Simulation summary

Compound; Symmetry; System; Method; Remark; Result
hexagonal plutonium sesquioxide; -; -; vdW-DF2; doubtful; "electronic density of states near the Fermi level (within about 0.2 eV) 1.496 states/eV per atom; near-E_F spin polarization 100 %"
Al3Fe4V; P4/mmm; neutral missing iron atom (8-fold site), 32-atom cell, from the pure elements; DFT (PBEsol); -; defect formation energy 1.03 eV
blue gold (In2Au); -; yttrium dopant on an indium site, 1 in 16; MACE-MPA-0 (machine-learned potential); -; ΔE_sub -0.98 eV
In2LaS4; Cmmm; -; r2SCAN-L; doubtful: it includes the strain energy of another functional's geometry; heat of formation -1.15 eV per atom